First-principles data

Cs₂TaCl₄I₂ (space group I4/mmm) by HSE06 -> ΔH_f -1.54 eV per atom
Cu₃AgGe₂S₆ (space group P1) by BEEF-vdW (remark: doubtful: it includes the strain energy of another functional's geometry) -> ΔH_f -0.32 eV per atom
Cr₃GaTiSe₈ (space group R3m), neutral Gaᵢ, supercell of 26 atoms by B3LYP -> total magnetization of the cell 18.98 μ_B, maximum local spin moment 3.112 μ_B
CdBiSb (space group P1), neutral v_Cd (site 2 of 2), supercell of 36 atoms by r2SCAN -> density of states within about 0.4 eV of the Fermi energy 0.355 states/eV per atom
Y₆ZnSe₅ (0 1 0) surface (space group C2/m), d_slab = 18.2 Å by LDA -> E_vac − E_F 3.12 eV
CaZr₄Zn₅ (1 0 1) surface (space group P4/mmm), d_slab = 6.6 Å by r2SCAN -> E_vac − E_F 3.67 eV
Ga5N2As2Sb (space group R3m) by MACE-MPA-0 (machine-learned potential) -> bulk modulus 70 GPa
YSc₂ZrSb₂ (space group I4mm), W_Zr, 1/5 substitution by r²SCAN+SOC -> density of states within about 0.4 eV of the Fermi energy 0.884 states/eV per atom
V₅GaAl₂ (1 0 0) surface (space group I4/mmm), d_slab = 5.5 Å by HSE06 -> E_vac − E_F 4.50 eV
ordered Cs₀.₅Rb₀.₅GdSe₂ (space group P2/m) by r2SCAN -> average volume per atom 32.5 Å^3/atom
Ti2GeN (space group R-3m) by r2SCAN -> length of lattice vector a 3.032 Å, cell parameter along the c axis 19.52 Å
Sr2ZnO3 (space group C2/c), (001) surface, 5.9 Å film by optB88-vdW -> ionization potential (IP) 4.60 eV
Au₄In₃Sn₃ (space group P3m1), Ag_Au (site 1 of 4), 1/12 substitution by optB88-vdW -> density of states within about 0.4 eV of the Fermi energy 0.374 states/eV per atom
Au₃Ag₇ (1 0 0) surface (space group C2/m), d_slab = 14.4 Å by HSE06 (remark: doubtful: it includes the strain energy of another functional's geometry) -> γ_surf 0.98 J/m^2
Ca₃STe₂ (space group P3̄m1), neutral Caᵢ, supercell of 24 atoms by HSE06 (remark: doubtful: the moment doesn't fit the electron count, so bands are partly filled on this k-mesh) -> computed largest energy gap near the Fermi level 1.706 eV, computed energy separation between the highest filled and lowest empty states 0.000 eV, total magnetization of the cell 1 μ_B, maximum local spin moment 0.078 μ_B
HfTa₂C₂ (0 1 0) surface (space group Immm), d_slab = 6.5 Å by r²SCAN+D3(BJ)+SOC -> density of states within about 0.2 eV of the Fermi energy 0.396 states/eV per atom